DFT results

triclinic RhAl$_2$C$_4$O$_4$Cl$_7$ (P$\bar{1}$)
functional: r²SCAN+rVV10
electrons per atom (filled shells, Al 3p): 0.8
band centre from the valence band top (filled shells, Al 3p): -3.22 eV
electrons per atom (filled shells, Rh 4d): 8.0
band centre from the valence band top (filled shells, Rh 4d): -2.43 eV
electrons per atom (filled shells, C 2p): 2.0
band centre from the valence band top (filled shells, C 2p): -6.34 eV

trigonal Zn$_2$NaCs$_3$Cl$_8$ (P$\bar{3}$m1)
functional: r²SCAN+rVV10
electrons per atom (filled shells, Cs 5p): 6.0
band centre from the valence band top (filled shells, Cs 5p): -5.92 eV
electrons per atom (filled shells, Zn 3d): 10
band centre from the valence band top (filled shells, Zn 3d): -4.68 eV
electrons per atom (filled shells, Cl 3p): 5.7
band centre from the valence band top (filled shells, Cl 3p): -1.06 eV

monoclinic ULi$_5$S$_5$ (C2/m)
functional: r2SCAN
electrons per atom (filled shells, U 6d): 2.8
electrons per atom (filled shells, U 5f): 2.9
band centre from the valence band top (filled shells, U 5f): -0.96 eV
electrons per atom (filled shells, S 3p): 4.8
band centre from the valence band top (filled shells, S 3p): -2.05 eV

trigonal Cr$_2$PdSrO$_8$ (P$\bar{3}$)
functional: r2SCAN
electrons per atom (filled shells, Pd 4d): 8.2
band centre from the valence band top (filled shells, Pd 4d): -2.50 eV
electrons per atom (filled shells, Cr 3d): 3.9
band centre from the valence band top (filled shells, Cr 3d): -4.79 eV
electrons per atom (filled shells, O 2p): 4.7
band centre from the valence band top (filled shells, O 2p): -3.44 eV

PtAu2In4 (P-1)
functional: r2SCAN
electrons per atom (filled shells, In 5p): 1.9
band centre from the Fermi level (filled shells, In 5p): -3.50 eV

tetragonal RhCoSrAs$_2$ (I$\bar{4}$m2)
functional: r2SCAN
electrons per atom (filled shells, As 4p): 3.9
band centre from the Fermi level (filled shells, As 4p): -4.06 eV

CaYMgAl (F-43m)
functional: r2SCAN
electrons per atom (filled shells, Y 4d): 2.4
band centre from the Fermi level (filled shells, Y 4d): -1.56 eV
electrons per atom (filled shells, Al 3p): 3.1
band centre from the Fermi level (filled shells, Al 3p): -1.67 eV

monoclinic ZnPtPdLa$_2$ (P2$_1$/m)
functional: r2SCAN
electrons per atom (filled shells, La 5d): 2.2
band centre from the Fermi level (filled shells, La 5d): -2.40 eV
electrons per atom (filled shells, La 4f): 0.2
band centre from the Fermi level (filled shells, La 4f): -2.25 eV
electrons per atom (filled shells, Pd 4d): 9.3
band centre from the Fermi level (filled shells, Pd 4d): -3.19 eV

monoclinic NaCs$_2$P$_7$ (P2$_1$/c)
functional: r²SCAN+rVV10
electrons per atom (filled shells, Cs 5p): 6.0
band centre from the valence band top (filled shells, Cs 5p): -8.58 eV
electrons per atom (filled shells, P 3p): 3.6
band centre from the valence band top (filled shells, P 3p): -2.86 eV

TlInP2Se6 (P-1)
functional: r²SCAN+rVV10
electrons per atom (filled shells, P 3p): 3.0
electrons per atom (filled shells, Se 4p): 4.4
band centre from the valence band top (filled shells, Se 4p): -2.32 eV

monoclinic C$_{13}$H$_9$CoN$_5$O$_5$ (C2/c)
functional: r²SCAN+rVV10
electrons per atom (filled shells, Co 3d): 7.2
band centre from the valence band top (filled shells, Co 3d): -1.83 eV
electrons per atom (filled shells, C 2p): 2.6
band centre from the valence band top (filled shells, C 2p): -5.95 eV
electrons per atom (filled shells, O 2p): 4.6
band centre from the valence band top (filled shells, O 2p): -4.56 eV

triclinic ZnMnSc$_4$ (P$\bar{1}$)
functional: r2SCAN
electrons per atom (filled shells, Sc 3d): 2.0
band centre from the Fermi level (filled shells, Sc 3d): -1.13 eV
electrons per atom (filled shells, Mn 3d): 5.6
band centre from the Fermi level (filled shells, Mn 3d): -2.88 eV
electrons per atom (filled shells, Zn 3d): 9.9
band centre from the Fermi level (filled shells, Zn 3d): -7.17 eV